rhombohedral Co4RhIr3 (R3m, no. 160), (11-20) surface, slab thickness = 4.0 Å / DFT-PBEsol / electron work function 4.73 eV
YNb2B6, (10-10) film, about 14 Å thick ({11-20} on the underlying hexagonal axes) / TM / electron work function 4.99 eV
Pt2SSe3, P substituting for Se (site 2 of 2) in a sheet, 1 in 12 / mTASK (remark: doubtful) / electron work function 5.36 eV
orthorhombic Sn5In (Cmmm, no. 65), (010) surface, slab thickness = 21.6 Å / DFT-r2SCAN / electron work function 4.26 eV
orthorhombic Sn2PdLa (Cmcm, no. 63), (100) surface, slab thickness = 6.7 Å / DFT-HSE06 / electron work function 3.80 eV
Sn2Ge2S3Se5, point defect Al(Ge) (next to 2 S and 4 Se) in a sheet, site fraction 1/4 / rev-vdW-DF2 (remark: doubtful) / electron work function 6.36 eV
MgSc2Br6 (C2/m), sheet, 1 layer / r2SCAN+D3(BJ) / electron work function 3.64 eV
BeOsSi (I4mm), (110) surface, 10.5 Å film / DFT-r2SCAN / electron work function 4.59 eV